| Crystal | System | Functional | Remark | Result |
|---|---|---|---|---|
| P4/nmm NaMgAs(001) on P-3m1 HfS2(0001) | - | r2SCAN+rVV10 | - | work of separation W_sep 0.48 J/m²; shortest nearest-neighbor distance across the interface 2.90 Å; potential step due to the interface dipole -2.20 eV |
| VGe2/Ge(110) stack | - | r2SCAN with HSE06 band edges | - | n-type Schottky barrier 0.68 eV; p-type Schottky barrier -0.03 eV |
| TiNi on 3C-SiC(110) | - | r2SCAN with HSE06 band edges | this method failed its lab check | n-type Schottky barrier 0.48 eV; p-type Schottky barrier 1.74 eV |
| P21/m TaSe3(10-1) on I4/m Ta4N5(100) | - | r2SCAN+rVV10 | - | work of separation W_sep 1.41 J/m²; shortest nearest-neighbor distance across the interface 2.47 Å; work function of the film minus that of the substrate 1.56 eV |
| Si(111)/PtSi(110) heterointerface with Sb atoms occupying Si sites | sheet concentration of 1.3×10¹⁴ atoms/cm² | HSE06 | an idealized interface; the same calculation in r2SCAN failed its lab check | electron barrier height 0.46 eV; p-type Schottky barrier height 0.69 eV |
| HfSeS on WSeS | - | r2SCAN+rVV10 | - | interlayer binding energy per unit area 15.51 meV/Å²; separation between the two sheets 3.375 Å; interface dipole barrier 0.007 eV |
| I41/amd YSi2(101) on Fm-3m ZrO2(111) | - | r2SCAN+rVV10 | - | shortest nearest-neighbor distance across the interface 1.76 Å; potential step due to the interface dipole 0.14 eV |
| La3S4/InAlAs2(001) stack | - | r2SCAN with HSE06 band edges | this method failed its lab check | n-type Schottky barrier 0.19 eV; p-type Schottky barrier 1.17 eV |
| Mo0.25W0.75Te2 on PtTeSe | - | HSE06 with r2SCAN's spin-orbit shift | - | theoretical band gap Eg of the bottom layer 1.131 eV; theoretical band gap Eg of the top layer 1.223 eV |
| Nb3Pt/In2AsP(001) stack | - | r2SCAN | - | interfacial energy 0.37 J/m² |
| amorphous ZrO2 on monolayer MoTe2 | - | r2SCAN with hybrid band edges | a learned potential made the glass; this method failed its lab check | conduction band offset (CBO, the insulator minus the semiconductor) 1.382 eV; valence band offset (VBO, barrier for holes from the semiconductor into the insulator) 2.693 eV |
| Im-3m Fe(110) on I-42d CdSnAs2(110) | - | r2SCAN+rVV10 | this method failed a lab check: work of separation | work of separation W_sep 2.29 J/m² |
| orthorhombic InGaN2(100) [wurtzite (11-20)] covered by hexagonal Na3Sb(0001) | - | r2SCAN+rVV10 with HSE06 band edges | - | VBO (film − the substrate) 0.76 eV; CBO (film − the substrate) 0.05 eV |
| Sn in place of Ge or Si at the interface of NiSi0.5Ge0.5(10-1) on Si0.5Ge0.5(111) | 1.88×10¹⁴ per cm² | r2SCAN | an idealized interface; this method failed its lab check | electron barrier height 0.30 eV; p-type Schottky barrier height 0.30 eV |
| MgCu3Cl2(OH)6 (2L) | - | r2SCAN+rVV10 | this method failed a lab check: normal stiffness | normal stiffness per unit area 144.6 GPa/nm |
| R-3m TlSbTe2(0001) on C2/c ZrMo2O8(20-1) | - | r2SCAN+rVV10 | - | work of separation W_sep 0.32 J/m²; shortest nearest-neighbor distance across the interface 2.67 Å; potential step due to the interface dipole -1.29 eV |